Calculated properties

Calculations on trigonal SnZrS3Se (P3m1) with rev-vdW-DF2 yield a crystallographic density D_x of 4.569 g/cm³, a ⟨d_NN⟩ of 2.602 Å, an a of 3.699 Å, a cell parameter along the c axis of 11.81 Å and an average of the 6 shortest interatomic distances from the Zr site of 2.629 Å.
With PBE, we obtain for trigonal Co9PtFeMn (P3m1) a crystallographic density D_x of 9.968 g/cm³, a ⟨d_NN⟩ of 2.512 Å, an a of 5.081 Å, a cell parameter along the c axis of 6.230 Å and an average of the 12 shortest interatomic distances from the Co site of 2.542 Å.
Calculations on hexagonal InB5N6 (P-6m2) with PBE+D3(BJ) yield a crystallographic density D_x of 3.104 g/cm³, a ⟨d_NN⟩ of 1.628 Å, an a of 2.820 Å, a cell parameter along the c axis of 19.65 Å and an average of the 3 shortest interatomic distances from the In site of 1.628 Å.
Calculations on ReSTe (P-3m1) with PBE+D3(BJ) yield a crystallographic density D_x of 9.593 g/cm³, a ⟨d_NN⟩ of 2.503 Å, an a of 3.221 Å, a cell parameter along the c axis of 13.33 Å and an average of the 6 shortest interatomic distances from the Re site of 2.577 Å.
With PBEsol, we obtain for monoclinic ordered HgS0.6Se0.4 (Cm) a crystallographic density D_x of 7.822 g/cm³, a ⟨d_NN⟩ of 2.564 Å, an a of 14.03 Å, a lattice parameter b of 4.227 Å, a cell parameter along the c axis of 10.35 Å and a β (conventional cell) of 119.6 deg.
Calculations on monoclinic Al2ScLaO6 (P21/c) with PBEsol yield a crystallographic density D_x of 4.532 g/cm³, a ⟨d_NN⟩ of 1.838 Å, an a of 5.169 Å, a lattice parameter b of 5.241 Å, a cell parameter along the c axis of 10.13 Å and a β (conventional cell) of 116.9 deg.
With PBE, we obtain for hexagonal In2ZnY2Li (P-6m2) a crystallographic density D_x of 5.669 g/cm³, a ⟨d_NN⟩ of 2.913 Å, an a of 4.737 Å, a cell parameter along the c axis of 7.231 Å and an average of the 14 shortest interatomic distances from the Y site of 3.327 Å.
Calculations on ScTaO4 (P-4m2) with LDA yield a crystallographic density D_x of 7.908 g/cm³, a ⟨d_NN⟩ of 2.008 Å, an a of 3.462 Å, a cell parameter along the c axis of 5.079 Å and an average of the 8 shortest interatomic distances from the Sc site of 2.197 Å.
With PBE, we obtain for TiCSi2O8 (C2) a crystallographic density D_x of 2.630 g/cm³, a ⟨d_NN⟩ of 1.548 Å, an a of 6.733 Å, a lattice parameter b of 6.683 Å, a cell parameter along the c axis of 6.849 Å and a β (conventional cell) of 90.36 deg.
Experiment gives LiGaSe2 (Pna21) a density of 4.24 g/cm³ (single crystal, calculated from X-ray cell). With PBE, we obtain for orthorhombic lithium gallium selenide (Pmn21) a crystallographic density D_x of 3.979 g/cm³ and a ⟨d_NN⟩ of 2.406 Å.
Measurements on unstrained BPO4 (I-4) find a density of 2.81 g/cm³. Calculations on orthorhombic boron phosphate (I222) (+3% uniaxial strain parallel to [100]) with PBE+D3(BJ) yield a crystallographic density D_x of 2.382 g/cm³, a ⟨d_NN⟩ of 1.533 Å, a minimum first-shell distance around B of 1.523 Å, a distance from boron to the furthest atom in its first coordination sphere of 1.523 Å and an average lateral strain of 3.865 %.
With PBE, we obtain for monoclinic Mg10GeBi (C2) a crystallographic density D_x of 3.171 g/cm³, a ⟨d_NN⟩ of 3.088 Å, a lattice parameter b of 5.488 Å and an average of the 12 shortest interatomic distances from the Ge site of 3.129 Å.